Calculated properties

With GGA-PBEsol, we obtain for TaNb₂Mo₃ in P2/m, monoclinic a density of states within about 0.2 eV of the Fermi energy of 0.628 states/eV per atom.
Calculations on Sc₂InSe in R-3m, rhombohedral (uniaxial strain ∥ [11-20]: +3%) with GGA-PBEsol yield a density of states within about 0.2 eV of the Fermi energy of 0.559 states/eV per atom, a mean magnitude of the group velocity on the Fermi surface of 3.775 10⁵ m/s, an E(ε) − E(0) of 4.014 meV/atom and a uniaxial stress (tension positive) of 1.930 GPa.
Calculations on Nb₇Ru in Im-3m, cubic (+4.5% strain along [001], no Poisson relaxation) with HSE yield a density of states within about 0.2 eV of the Fermi energy of 0.942 states/eV per atom, an E(ε) − E(0) of 29.53 meV/atom and a uniaxial stress (tension positive) of 12.23 GPa.
With r2SCAN+SOC, we obtain for Ga₂AlN₂P in P3m1, trigonal a density of states within about 0.2 eV of the Fermi energy of 0.058 states/eV per atom.
With vdW-DF-C09, we obtain for Nb₄W₂Ta₃ in P-3m1, trigonal (remark: doubtful) a density of states within about 0.2 eV of the Fermi energy of 1.011 states/eV per atom.
Calculations on Co₄Fe₅Ni in P2/m, monoclinic with GGA-PBEsol yield a density of states within about 0.2 eV of the Fermi energy of 0.661 states/eV per atom, a near-EF spin polarization of -56.00 % and a largest atomic spin magnetic moment of 2.689 μB.
Calculations on Sc₄ZrN₅ in I4/m, tetragonal (biaxial ε∥ = +0.5%, (100) plane) with HSE yield a density of states within about 0.2 eV of the Fermi energy of 0.124 states/eV per atom, an E(ε) − E(0) of 0.906 meV/atom and a mean in-plane stress σ∥ (positive = tensile) of 2.526 GPa.
Calculations on TaWZrS₆ in Cm, monoclinic with LDA yield a density of states within about 0.2 eV of the Fermi energy of 0.417 states/eV per atom.
With optPBE-vdW, we obtain for YCrFeCoC in Pmmm, orthorhombic (-4.5% biaxial strain parallel to (001), zero out-of-plane strain) a density of states within about 0.2 eV of the Fermi energy of 0.747 states/eV per atom, a near-EF spin polarization of -19.60 % and a largest atomic spin magnetic moment of 1.093 μB.
With HSE, we obtain for Hf₅Pb in Cmmm, orthorhombic (constrained to the Nb₅Pb lattice) a density of states within about 0.2 eV of the Fermi energy of 0.885 states/eV per atom.
With optB88-vdW, we obtain for A15 Ti₃Pt (+0.75% shear, axes [110] and [001]) a density of states within about 0.2 eV of the Fermi energy of 1.302 states/eV per atom.
Calculations on Zn₆NAsBi₂ in Fm-3m, cubic with SCAN yield a density of states within about 0.2 eV of the Fermi energy of 0.370 states/eV per atom.